DFT results

tetragonal CoRu4Al5 (P4/mmm, tetragonal)
functional: DFT-r2SCAN
density of states at the Fermi level: 0.69 per eV per atom